Computed values

r²SCAN gives O interstitial in amorphous In-Ga-Zn-O (In:Ga:Zn = 1:3:2) (charge 0, as a peroxide ion, with O bonded to Ga at 1.88 Å, Zn at 2.05 Å, and O bonded to Zn at 2.13 Å, In at 2.21 Å) (remark: a learned potential made the glass) an interatomic distance in the O–O bond of 1.474 Å, a maximum harmonic wavenumber ν̃_max of the defect atoms, host held fixed of 895 cm-1 and a mean Bader atomic charge Q_B of the specified O atoms of -0.70 e. r²SCAN predicts that interstitial O in amorphous In-Zn-O with an In/Zn atomic ratio of 2/1 (charge 0, as a peroxide ion, with O bonded to In at 2.21 Å, In at 2.37 Å, and O bonded to In at 2.18 Å, In at 2.18 Å) (remark: a learned potential made the glass) has an interatomic distance in the O–O bond of 1.478 Å, a maximum harmonic wavenumber ν̃_max of the defect atoms, host held fixed of 886 cm-1 and a mean Bader atomic charge Q_B of the specified O atoms of -0.71 e. r²SCAN gives interstitial molecular O2 in amorphous indium gallium oxide (In:Ga = 1:5) (charge -2, as a peroxide ion, with O bonded to Ga at 2.15 Å, In at 2.17 Å, and O bonded to Ga at 1.92 Å, In at 2.28 Å) (remark: a learned potential made the glass) an interatomic distance in the O–O bond of 1.463 Å, a maximum harmonic wavenumber ν̃_max of the defect atoms, host held fixed of 893 cm-1 and a mean Bader atomic charge Q_B of the specified O atoms of -0.71 e.